First-principles data

compound	system	theory	result
H-covered Si(001)-2×1, with one Ge atom just under the site	reaction Si3H8(g) + H* → SiH3* + Si2H6(g) (exchange with a surface group; the molecule's Si atom gives one of its own H atoms to the leaving group, and takes the surface's) at a surface Si atom, 2.36 nm² cell	r2SCAN+rVV10	d(Si–Si) at the TS (bond formed) 3.31 angstrom; TS bond distance Si-H, shorter of the two bonds formed in the reaction 1.59 angstrom; distance between Si and H at the transition state, the longer of two bonds the reaction forms 2.09 angstrom; d(Si–Si) at the TS (bond cleaved) 2.92 angstrom; R(Si-H) in the transition-state geometry, shorter of the two bonds broken 1.53 angstrom; transition-state interatomic distance of the Si–H bond broken in the reaction, larger of two values 1.72 angstrom
otherwise H-covered Si(001)-2×1, with one Ga atom just under the site	reaction SiH2Cl2(g) → SiH2Cl* + Cl* (dissociative adsorption) at the two atoms of one dimer (bare Si and bare Si), 2.36 nm² cell	r2SCAN+rVV10	d(Si–Si) at the TS (bond formed) 2.72 angstrom; R(Cl-Si) in the transition-state geometry, new bond 2.26 angstrom; transition-state interatomic distance of the Si–Cl bond broken in the reaction 2.32 angstrom; lower bound on the imaginary vibrational wavenumber of the transition state 151 1/cm